HSE06 run on m-hafnium oxide, (W_Hf–Va_O) defect complex, charge -2, spin 1, on the O site with 3 Hf at a mean 2.08 Å, about C1 symmetry, nucleus: Hf with 7 O at 2.04 to 2.25 Å, 3.83 Å from the atom with the most spin (remark: hardly checked against measurements for such a metal; the ground state is unsure; the isotropic part lacks core polarization) finished: A_iso(¹⁷⁷Hf) = 6.22 MHz, dipolar ¹⁷⁷Hf hyperfine coupling constant T (A∥ = a_iso + 2T) = -0.24 MHz
DD-PBE0 on HSE06 geometries run on HfZrO4 [Pc], Pt on Hf's site, polar orthorhombic phase, Hf and Zr in alternate (001) planes, charge +1, spin 1/2, about C1 symmetry, nucleus: Hf with 7 O at 2.01 to 2.43 Å, 2.43 Å from the atom with the most spin (remark: hardly checked against measurements for such a metal; the isotropic part lacks core polarization) finished: A_iso(¹⁷⁷Hf) = -5.01 MHz, dipolar ¹⁷⁷Hf hyperfine coupling constant T (A∥ = a_iso + 2T) = -0.23 MHz